DFT results

| Crystal | Space group | Theory | Heat of formation [eV/atom] |
|---|---|---|---|
| Ti₃SnO | Pm3̄m, No. 221 | r2SCAN meta-GGA | -1.3 |
| Y₂Cu₃Ga₂ | C2/m, No. 12 | r2SCAN meta-GGA | -0.4 |
| Ti₁₁Fe₄Zn₉ | Cmmm, No. 65 | r2SCAN meta-GGA | -0.2 |
| Pd12Sn3As | P4/mmm | r2SCAN meta-GGA | -0.4 |
| Ba₂ZnIn₇ | P4̄m2, No. 115 | r2SCAN meta-GGA | -0.5 |
| Ca2LaAu2 | P4/mbm | r2SCAN meta-GGA | -0.7 |
| Ti₂Ta₂In | I4/mmm, No. 139 | r2SCAN meta-GGA | -0.2 |
| CsBiCrCl₆ | C2, No. 5 | r2SCAN+U+rVV10 | -1.5 |
| Sc₂Zr₃Zn₂ | R3m, No. 160 | r2SCAN meta-GGA | -0.2 |
| Rb₄At₃Br | Cmmm, No. 65 | r2SCAN+rVV10 | -1.6 |
| Ba₂AgGa₃Al₄ | P4̄m2, No. 115 | r2SCAN meta-GGA | -0.4 |
| CaNpS₃ | Pnma, No. 62 | r2SCAN meta-GGA | -2.1 |
| Fe₁₃Si₃ | Amm2, No. 38 | r2SCAN meta-GGA | -0.1 |
| Li | Im-3m | r2SCAN meta-GGA | 0.0 |
| La₃Cu₄In₇ | C2/m, No. 12 | r2SCAN meta-GGA | -0.4 |
| ZrRuAl | Cmcm | r2SCAN meta-GGA | -0.7 |